Computed values

Crystal & Case & Functional & Remark & Result \\
\hline
reaction Al(Me-amd)Cl2* → AlCl2* + Me-amd* on Al/Cu-terminated θ-CuAl2(101) & Me-amd: N,N'-dimethylacetamidinate & harmonic transition-state theory on rev-vdW-DF2 & this method missed its lab check on barriers & log10 of the forward rate constant in s⁻¹ at 200 °C 8.5; log10 of the forward rate constant in s⁻¹ at 300 °C 9.4; log10 of the forward rate constant in s⁻¹ at 400 °C 10.1; log10 of the reaction probability per gas-surface collision at 300 °C 0.0 \\
bond scission of adsorbed SiI$_{3}$OH that gives SiI$_{3}$* and OH* on the Si-terminated (110) surface of Mo$_{5}$Si$_{3}$ & - & harmonic transition-state theory on RPBE//rev-vdW-DF2 & an adsorbed state has a lower form, perhaps behind a barrier; the path may rise further; only an estimate, as no saddle converged; the reactant is unbound in this method, so this means little & log10 of the forward rate constant in s⁻¹ at 200 °C 9.7; log10 of the forward rate constant in s⁻¹ at 300 °C 10.3; log10 of the forward rate constant in s⁻¹ at 400 °C 10.6 \\
cleavage of the ring–SiI$_{3}$ bond in cyclo[CH(SiI$_{3}$)CHCHCHCH]*, giving (Cp)* and SiI$_{3}$*, on the (110) face of the tetragonal phase of MoSi$_{2}$ terminated by Mo/Si & - & harmonic transition-state theory on optB88-vdW//rev-vdW-DF2 & the same calculation in rev-vdW-DF2 missed its lab check on barriers; the path may rise further; only an estimate, as no saddle converged & log10 of the forward rate constant in s⁻¹ at 200 °C 8.3; log10 of the forward rate constant in s⁻¹ at 300 °C 8.9; log10 of the forward rate constant in s⁻¹ at 400 °C 9.2; log10 of the site-normalized backward rate constant in s⁻¹ at unit coverages, 300 °C 3.6; log10 of the reaction probability per gas-surface collision at 300 °C 0.0 \\
CH$_{3}$CH(CH$_{2}$)CH$_{3}$* → CH$_{3}$C(CH$_{2}$)CH$_{3}$* + H* on the Al-terminated Ni$_{2}$Al$_{3}$(10$\bar{1}$1) surface & - & harmonic transition-state theory on rev-vdW-DF2 & this method missed its lab check on barriers; the barrier may be too low, as DFT didn't follow the whole path & log10 of the forward rate constant in s⁻¹ at 200 °C 4.6; log10 of the forward rate constant in s⁻¹ at 300 °C 6.1; log10 of the forward rate constant in s⁻¹ at 400 °C 7.2; log10 of the site-normalized backward rate constant in s⁻¹ at unit coverages, 300 °C 4.0 \\
the reaction RuO(dmpd)* → RuO* + dmpd* on Ru(0001) & dmpd: 2,4-dimethylpentadienyl & harmonic transition-state theory on RPBE//rev-vdW-DF2 & close to its periodic image, so may depend on the cell's size; the barrier may be far too high, as the path may not begin at the reactant's lowest pose; the saddle is mainly another motion than the bond's breaking & log10 of the forward rate constant in s⁻¹ at 200 °C 2.3; log10 of the forward rate constant in s⁻¹ at 300 °C 4.1; log10 of the forward rate constant in s⁻¹ at 400 °C 5.4; log10 of the site-normalized backward rate constant in s⁻¹ at unit coverages, 300 °C 0.7 \\
the reaction WO2Cl2* + Si* → WO2Cl* + SiCl* on Si-terminated tetragonal WSi2(112) precovered with 14.5 Si per nm² & 1.24 nm² cell & harmonic transition-state theory on optB88-vdW//rev-vdW-DF2 & the same calculation in rev-vdW-DF2 missed its lab check on clean surfaces' barriers; the surface itself rearranges; the search may have missed a lower arrangement of the layer; only an estimate, as no saddle converged; may be too fast, as any rise to the separated fragments isn't counted & log10 of the forward rate constant in s⁻¹ at 200 °C, per site at unit coverages 0.5; log10 of the forward rate constant in s⁻¹ at 300 °C, per site at unit coverages 2.5; log10 of the forward rate constant in s⁻¹ at 400 °C, per site at unit coverages 3.9 \\
surface reaction Hf(NH$_{3}$)I$_{2}$_ads → Hf(NH$_{2}$)I$_{2}$_ads + H_ads on HfN(100), Hf/N termination & - & harmonic transition-state theory on r2SCAN+rVV10//rev-vdW-DF2 & the same calculation in rev-vdW-DF2 missed its lab check on barriers; the barrier may be too low, as DFT didn't follow the whole path & log10 of the forward rate constant in s⁻¹ at 200 °C 7.3; log10 of the forward rate constant in s⁻¹ at 300 °C 8.2; log10 of the forward rate constant in s⁻¹ at 400 °C 8.9; log10 of the site-normalized backward rate constant in s⁻¹ at unit coverages, 300 °C -6.2 \\
SiH$_{2}$Cl$_{2}$* → SiH$_{2}$Cl* + Cl* on F-precovered, Si-terminated Mo$_{3}$Si(110) (14.8 F/nm²) & 1.35 nm² cell & harmonic transition-state theory on RPBE//rev-vdW-DF2 & the surface itself rearranges; the layer rearranges into a lower form than its reference; it may split as it lands; the layer has a lower arrangement that the search missed; counts from the reactant's rearranged layer; the top may be too high, as its layer is in a higher form than the reactant's; may include a further rebuilding of the surface; the reactant is unbound in this method, so this means little & log10 of the forward rate constant in s⁻¹ at 200 °C -25.0; log10 of the forward rate constant in s⁻¹ at 300 °C -18.6; log10 of the forward rate constant in s⁻¹ at 400 °C -14.1 \\
H$_{2}$O$_{2}$(ads) → 2 OH(ads) on Rh(111) with 6.0 preadsorbed Cl atoms per nm² & 1.01 nm² cell & harmonic transition-state theory on optB88-vdW//rev-vdW-DF2 & the same calculation in rev-vdW-DF2 missed its lab check on clean surfaces' barriers; an adsorbed state may be short-lived; the saddle has no imaginary mode on a rigid slab; the saddle is mainly another motion than the bond's breaking & log10 of the forward rate constant in s⁻¹ at 200 °C 10.5; log10 of the forward rate constant in s⁻¹ at 300 °C 10.6; log10 of the forward rate constant in s⁻¹ at 400 °C 10.7 \\
reaction C2* → 2 C* on Al/Co-terminated CoAl(110) precovered with 3.3 I per nm² & 0.91 nm² cell & harmonic transition-state theory on optB88-vdW//rev-vdW-DF2 & the same calculation in rev-vdW-DF2 missed its lab check on clean surfaces' barriers; the barrier may be too high, as the path starts above the reactants' lowest state; the saddle has no imaginary mode on a rigid slab; the surface itself rearranges & log10 of the forward rate constant in s⁻¹ at 200 °C -8.1; log10 of the forward rate constant in s⁻¹ at 300 °C -4.4; log10 of the forward rate constant in s⁻¹ at 400 °C -1.9; log10 of the site-normalized backward rate constant in s⁻¹ at unit coverages, 300 °C -4.4 \\
the reaction Al(C2H5)(Cp)* → Al(Cp)* + C2H5* on Al/Rh-terminated RhAl(110) & - & harmonic transition-state theory on rev-vdW-DF2 & this method missed its lab check on barriers; an adsorbate's ring lies on the surface, and has nearly left its metal & log10 of the forward rate constant in s⁻¹ at 200 °C 1.9; log10 of the forward rate constant in s⁻¹ at 300 °C 4.0; log10 of the forward rate constant in s⁻¹ at 400 °C 5.5 \\
the reaction AlH(CH3)2* → AlH(CH3)* + CH3* on Al/Ni-terminated NiAl(110) precovered with 3.0 (EtCp) per nm² & 1.64 nm² cell & harmonic transition-state theory on rev-vdW-DF2 & this method missed its lab check on clean surfaces' barriers; the saddle has no imaginary mode on a rigid slab & log10 of the forward rate constant in s⁻¹ at 200 °C 7.3; log10 of the forward rate constant in s⁻¹ at 300 °C 8.2; log10 of the forward rate constant in s⁻¹ at 400 °C 8.9 \\
the reaction SiH3CH3* → CH3* + SiH3* on Ni-terminated δ-Ni2Si(100) (axes b < a < c) precovered with 13.4 Si per nm² & 1.05 nm² cell & harmonic transition-state theory on RPBE//rev-vdW-DF2 & the surface itself rearranges; the reactant is unbound in this method, so this means little & log10 of the forward rate constant in s⁻¹ at 200 °C -6.2; log10 of the forward rate constant in s⁻¹ at 300 °C -3.1; log10 of the forward rate constant in s⁻¹ at 400 °C -1.0 \\
the reaction MoI4* → MoI3* + I* on Mo(110) precovered with 3.6 C2H5 per nm² & 1.12 nm² cell & harmonic transition-state theory on rev-vdW-DF2 & this method missed its lab check on clean surfaces' barriers; an adsorbed state may be short-lived; it may split as it lands; the barrier may be too high, as the path starts above the reactants' lowest state; the saddle has no imaginary mode on a rigid slab; the layer rearranges into a higher form than its reference, and a lower one may exist; may be too fast, as any rise to the separated fragments isn't counted & log10 of the forward rate constant in s⁻¹ at 200 °C 9.1; log10 of the forward rate constant in s⁻¹ at 300 °C 9.7; log10 of the forward rate constant in s⁻¹ at 400 °C 10.2 \\
conversion of adsorbed cyclo[CH(SiCl$_{3}$)CHCHCHCH] into adsorbed Cp (cyclopentadienyl) and adsorbed SiCl$_{3}$ on Si-terminated ZrSi$_{2}$(021) (axes c < a < b) & - & harmonic transition-state theory on optB88-vdW//rev-vdW-DF2 & the same calculation in rev-vdW-DF2 missed its lab check on barriers & log10 of the forward rate constant in s⁻¹ at 200 °C -2.1; log10 of the forward rate constant in s⁻¹ at 300 °C 0.8; log10 of the forward rate constant in s⁻¹ at 400 °C 2.8; log10 of the site-normalized backward rate constant in s⁻¹ at unit coverages, 300 °C -4.6; log10 of the reaction probability per gas-surface collision at 300 °C -5.4 \\
W(cyclo-CCHCHCHCH)* → W* + cyclo-CCHCHCHCH* on W(110) & - & harmonic transition-state theory on optB88-vdW//rev-vdW-DF2 & the same calculation in rev-vdW-DF2 missed its lab check on barriers; an adsorbate's ring lies on the surface, and has nearly left its metal; no saddle, and the path may rise further & log10 of the forward rate constant in s⁻¹ at 200 °C 7.8; log10 of the forward rate constant in s⁻¹ at 300 °C 8.6; log10 of the forward rate constant in s⁻¹ at 400 °C 9.1 \\